According to PBEsol+DMFT at 600 K with a fixed double counting, ScCr2Si2 in I4/mmm, no. 139 (double counting: fixed, bands: pbesol, kelvin: 600) has a magnetic ions' share of the states at the poorer edge of the gap by DMFT, taken as 0 if there is no gap or a wide band sets it of 0.00 %.
At the PBEsol+DMFT at 600 K with a fixed double counting, paramagnetic level, LiNi in P-6m2, no. 187 (double counting: fixed, bands: pbesol, kelvin: 600) shows a paramagnet's gap by DMFT of 0.0 eV, a mass enhancement by DMFT of 1.61, an electronic heat capacity coefficient γ by DMFT, per formula unit of 4.4 mJ/(mol K²), a paramagnet's largest lasting local moment along one axis by DMFT of 0.12 μB and a largest instantaneous local moment along one axis by DMFT of 0.97 μB.
At the r2SCAN+U level, TiTaO4 in P-42_1m, no. 113 shows a calculated band gap of 1.29 eV.
At the r2SCAN level, Y4MgFe in F-43m shows a magnetic moment of 0.00 μB/atom.
According to r2SCAN+rVV10, Ni3BiN in P4/nmm (remark: the magnetic order is undecided) has a magnetic moment of 0.03 μB/atom.
At the DD-r2SCANH with spin-orbit coupling level, yttria (Y2O3) in R-3c, no. 167 shows a calculated band gap of 7.17 eV. When Y2O3 (cubic, Ia-3) is measured, the band gap is 5.6 eV.
At the r2SCAN level, Li2RuTaO6 in Pc, no. 7 shows a largest atomic moment of 1.33 μB, a magnetisation of 0.00 T and a lead of parallel spins over the best other order of -133 meV per magnetic atom.
According to r2SCAN+U, Zn2Ni2O5 in Cmm2 has a density of 6.12 g/cm³, an energy above competing phases of 57 meV/atom and a states at Fermi level of 0.12 per eV per atom.
At the r2SCAN level, HfSi3 in Cmcm, no. 63 shows a volume of 17.3 Å³/atom.
At the r2SCAN level, Pt3C in Pnma shows a magnetic moment of 0.00 μB/atom.
According to r2SCAN, SrMn3HfN5 in C2/c, no. 15 has a volume of 12.6 Å³/atom.
At the r2SCAN+U level, Ag3NiNbO5 in C2/m, no. 12 shows a formation energy of -1.29 eV/atom.
At the HSE06 level, BaCu2Te2 in I4/mmm, no. 139 shows a calculated least direct gap of 0.77 eV and a calculated band gap with spin-orbit coupling of 0.59 eV.
At the r2SCAN+rVV10 level, CrTa19Nb4S16 in Pm, no. 6 shows a formation energy of -0.86 eV/atom.
According to r2SCAN, MnFe5B3 in Cmcm has a volume of 9.4 Å³/atom.
At the r2SCAN+rVV10 level, In2TeS5 in P1 shows a volume of 27.6 Å³/atom.
According to r2SCAN+rVV10, holmium oxychloride (HoOCl) in R-3m, no. 166 has a bulk modulus of 45 GPa.
At the r2SCAN level, BaHgGe2O6 in Pbcn, no. 60 shows a volume of 16.0 Å³/atom.
At the r2SCAN level, SrCuZnF7 in P21/c shows a volume of 12.2 Å³/atom.
According to r2SCAN, Sr2TmRuO6 in P21/c has a largest altermagnetic splitting of 0.09 eV, a mean altermagnetic splitting of 0.012 eV and a lead of the best altermagnetic order over the best other of 0.3 meV per magnetic atom.
At the r2SCAN level, NiPd8Be7 in Pm-3m, no. 221 shows a shear modulus of 66.1 GPa and a Young's modulus of 178 GPa.
According to r2SCAN, CoOF in Pmn21 has a magnetic moment of 0.00 μB/atom.
At the r2SCAN level, Cu29MgO24(AsO4)4 in P-1, no. 2 (remark: the magnetic order is undecided) shows a largest atomic moment of 0.68 μB, a magnetisation of 0.01 T and a lead of parallel spins over the best other order of -47 meV per magnetic atom.
According to r2SCAN, MgSc2S4 in C2/m has a formation energy of -1.99 eV/atom.